{"formula": "Au5Ag2Cu", "sg": "I4/mmm", "case": "(100) surface, 10.0 Å film", "xc": "HSE06", "remark": "doubtful", "D(E) averaged from about 0.2 eV below to about 0.2 eV above EF [states/eV per atom]": 0.236}
{"formula": "NbCo3 intermetallic", "sg": "R-3m, no. 166", "case": "(0001) slab, 14.4 Å film", "xc": "SevenNet-l3i5 (machine-learned potential)", "surface energy γ [J/m²]": 1.89}
{"formula": "Y5CS5", "sg": "C2/m, no. 12", "xc": "LDA", "D(E) averaged from about 0.4 eV below to about 0.4 eV above EF [states/eV per atom]": 0.206}
{"formula": "V5Al3 intermetallic", "sg": "I4/mmm, no. 139", "case": "(100) slab, 7.3 Å film", "xc": "PBEsol", "work function φ [eV]": 4.52}
{"formula": "barium chromium sulfide BaCrS3", "sg": "P63/mmc, no. 194", "case": "(10-10) slab, 17.1 Å film", "xc": "HSE06", "remark": "doubtful: it includes the strain energy of another functional's geometry", "surface energy γ [J/m²]": 0.22}
{"formula": "MoAl5", "sg": "C2/c", "case": "Co substituting for Al (next to 9 Al and 3 Mo), 1 in 30", "xc": "r2SCAN", "length of lattice vector a [angstrom]": 8.485, "cell length b [angstrom]": 4.909, "unit-cell parameter c [angstrom]": 9.117, "average nearest-neighbor distance at the 12-coordinate dopant site [angstrom]": 2.731, "ΔV_atom/V_atom [%]": -0.725}
{"formula": "FeCaO2Cl", "sg": "C2/m, no. 12", "case": "(100) slab, 4.7 Å film", "xc": "HSE06", "remark": "not the ground state", "VBM depth below vacuum [eV]": 6.20}
{"formula": "Zr2I5Br", "sg": "Amm2, no. 38", "xc": "LDA", "calculated band gap Eg [eV]": 0.00}
{"formula": "V4FeGe3", "sg": "I4/mcm", "case": "(101) surface, 8.5 Å film", "xc": "r2SCAN+rVV10", "remark": "doubtful", "magnetic moment [Bohr magnetons per atom]": 0.34}
{"formula": "MgLa2Zn intermetallic", "sg": "Fm-3m, no. 225", "xc": "PET-MAD-S 1.6 (machine-learned potential)", "formation enthalpy [eV per atom]": -0.18}
{"formula": "alpha-PdTi", "case": "cobalt dopant on a palladium site, 12.5% Co", "xc": "r2SCAN", "length of lattice vector a [angstrom]": 4.504, "cell length b [angstrom]": 2.789, "unit-cell parameter c [angstrom]": 4.825, "average nearest-neighbor distance at the 12-coordinate dopant site [angstrom]": 2.711, "ΔV_atom/V_atom [%]": -1.851}
{"formula": "β-ZrSi", "sg": "Cmcm, no. 63", "case": "indium dopant on a silicon site, 1 in 12", "xc": "r2SCAN", "length of lattice vector a [angstrom]": 3.792, "cell length b [angstrom]": 10.04, "unit-cell parameter c [angstrom]": 3.796, "average nearest-neighbor distance at the 9-coordinate dopant site [angstrom]": 2.829, "ΔV_atom/V_atom [%]": 2.581}